DFT results

formula	symmetry	case	method	result
molybdenum monocarbide	P3m1, #156	(0001) in-plane biaxial strain of +3%, no out-of-plane cell relaxation	LDA	average distance from each atom to its closest neighbor 2.064 Å; minimum distance from C to its nearest neighbors 2.029 Å; longest C bond length in the first coordination shell 2.205 Å
SnGe	Fmmm	+3.6% shear strain between [100] and [010]	r2SCAN	average distance from each atom to its closest neighbor 2.697 Å; minimum distance from Ge to its nearest neighbors 2.575 Å; longest Ge bond length in the first coordination shell 2.833 Å
molybdenum disulfide	-	two-dimensional structure, biaxial in-plane strain ε = +3.6%	PBE	average distance from each atom to its closest neighbor 2.442 Å; vertical height h between the lowest and highest atoms 3.055 Å; minimum distance from Mo to its nearest neighbors 2.442 Å; longest Mo bond length in the first coordination shell 2.442 Å
AlInSe3	P63/mmc, #194	cell parameters taken from InAlS3	PBE	average distance from each atom to its closest neighbor 2.439 Å; avg. 1NN shell distance (Se site) 2.539 Å
SnSi3	Pmn21, #31	+1.8% shear, axes [010] and [100]	r2SCAN	average distance from each atom to its closest neighbor 2.404 Å; minimum distance from Si to its nearest neighbors 2.347 Å; longest Si bond length in the first coordination shell 2.606 Å
MoWTa2Se8	P3m1, #156	(0001) in-plane biaxial strain of +3%, no out-of-plane cell relaxation	PBE+D3(BJ)	average distance from each atom to its closest neighbor 2.587 Å; minimum distance from Ta to its nearest neighbors 2.602 Å; longest Ta bond length in the first coordination shell 2.605 Å
MoZrN2	P63/mmc	on the lattice of MoRuN2	r2SCAN	average distance from each atom to its closest neighbor 2.126 Å; mean Zr-site bond distance (CN = 6) 2.246 Å
tantalum nitride	P63/mmc, #194	cell parameters taken from MoN	PBE	average distance from each atom to its closest neighbor 2.176 Å; mean Ta-site bond distance (CN = 6) 2.176 Å
Bi3Te2Se	P3m1	-2.4% biaxial strain in the (0001) plane, other dimensions held	PBE+D3(BJ)	average distance from each atom to its closest neighbor 3.007 Å; minimum distance from Te to its nearest neighbors 3.029 Å; longest Te bond length in the first coordination shell 3.348 Å
SnSi3CGe3	Cm, #8	(010) in-plane biaxial strain of +1.5%, no out-of-plane cell relaxation	PBEsol	average distance from each atom to its closest neighbor 2.216 Å; minimum distance from Si to its nearest neighbors 1.923 Å; longest Si bond length in the first coordination shell 2.636 Å
ZnCdO2	R3m, #160	(11-20) in-plane biaxial strain of +1%, no out-of-plane cell relaxation	PBE	average distance from each atom to its closest neighbor 2.061 Å; minimum distance from Cd to its nearest neighbors 2.205 Å; longest Cd bond length in the first coordination shell 2.245 Å
CrInF4	P-43m, #215	cell parameters taken from InTiF4	PBEsol	average distance from each atom to its closest neighbor 1.956 Å; mean Cr-site bond distance (CN = 4) 1.832 Å
GaInPSb	P3m1, #156	+3% shear, axes [1-100] and [11-20]	PBEsol	average distance from each atom to its closest neighbor 2.541 Å; minimum distance from Ga to its nearest neighbors 2.484 Å; longest Ga bond length in the first coordination shell 2.656 Å
AlZn	Fd-3m, #227	cell parameters taken from LiAl	r2SCAN	average distance from each atom to its closest neighbor 2.740 Å; mean Zn-site bond distance (CN = 8) 2.740 Å
FePt3	Pm-3m, #221	cell parameters taken from Ni3Fe	PBE	average distance from each atom to its closest neighbor 2.504 Å; mean Pt-site bond distance (CN = 12) 2.504 Å
BST50	Fm-3m, #225	(001) in-plane biaxial strain of +2.4%, no out-of-plane cell relaxation	PBEsol	average distance from each atom to its closest neighbor 2.158 Å; minimum distance from Ba to its nearest neighbors 2.818 Å; longest Ba bond length in the first coordination shell 2.851 Å
Cr2F3Cl3	-	two-dimensional structure, +0.8% in-plane uniaxial strain perpendicular to the shortest lattice vector	PBEsol	average distance from each atom to its closest neighbor 2.088 Å; vertical height h between the lowest and highest atoms 2.343 Å; minimum distance from Cr to its nearest neighbors 1.959 Å; longest Cr bond length in the first coordination shell 1.962 Å; in-plane lateral strain -0.278 %
calcium titanate	I4/mcm, #140	cell parameters taken from SrTiO3	PBE	average distance from each atom to its closest neighbor 2.096 Å; mean Ca-site bond distance (CN = 12) 2.796 Å
Ga4NP3	P-4m2	+4.5% shear strain between [100] and [001]	PBE	average distance from each atom to its closest neighbor 2.240 Å; minimum distance from P to its nearest neighbors 2.322 Å; longest P bond length in the first coordination shell 2.372 Å
NbTi2N3	Pmmm, #47	+2.25% shear, axes [001] and [010]	r2SCAN	average distance from each atom to its closest neighbor 2.137 Å; minimum distance from N to its nearest neighbors 2.098 Å; longest N bond length in the first coordination shell 2.178 Å
AlCoTi4N2	P-6m2, #187	+3% strain along the [0001] axis, no transverse cell relaxation	r2SCAN	average distance from each atom to its closest neighbor 2.254 Å; minimum distance from Ti to its nearest neighbors 2.086 Å; longest Ti bond length in the first coordination shell 2.104 Å
SrSe2	I4/mcm, #140	cell parameters taken from SrS2	PBEsol	average distance from each atom to its closest neighbor 2.585 Å; avg. 1NN shell distance (Se site) 2.371 Å
TiZr2HfSi4	Pm, #6	(001) in-plane biaxial strain of +3%, no out-of-plane cell relaxation	PBE	average distance from each atom to its closest neighbor 2.633 Å; minimum distance from Ti to its nearest neighbors 2.681 Å; longest Ti bond length in the first coordination shell 2.896 Å
TiErC4	Pmmm, #47	cell parameters taken from ErHfC4	PBEsol	average distance from each atom to its closest neighbor 1.860 Å; mean Ti-site bond distance (CN = 12) 2.375 Å